Computed values

At the HSE level, a substitutional Ba impurity at the Sr site (BaSr) in SrCa2WN4 (No. 31) (1 in 4) shows a calculated largest spacing between adjacent energy levels near the Fermi level of 3.694 eV and a calculated occupied-unoccupied gap of 3.694 eV. At the r²SCAN level, a neutral Ga antisite on the In site (GaIn) (site 1 of 2) in In4GaTe3Se2 (No. 12) (30-atom cell, from the pure elements) shows an E_form of 0.34 eV. At the GGA-PBEsol level, the (100) surface of HfNb2TiO8 (Cmm2) (10.1 Å film) (remark: doubtful: the cell isn't fully relaxed) shows a net magnetic moment μ of 0.08 μB/atom. According to HSE, the Nb2Pd (100) surface (No. 69) (3.6 Å film) has a work function φ of 3.89 eV. According to r²SCAN, the (111) surface of CmPd3 (Pm-3m) (4.7 Å film) (remark: not the ground state; doubtful: it includes the strain energy of another functional's geometry) has a γ_surf of 1.32 J/m^2. At the MACE-MPA-0 (machine-learned potential) level, the CaPdGa2Ge (100) surface (No. 107) (8.2 Å film) shows a γ_surf of 0.77 J/m^2. According to MACE-MPA-0 (machine-learned potential), Sc6N5 (No. 12) has a bulk modulus B of 149 GPa. At the r²SCAN level, a neutral vacancy on the O sublattice (VO) (site 2 of 2) in ScInO3 (No. 146) (40-atom cell, from the pure elements) shows an E_form of 4.25 eV.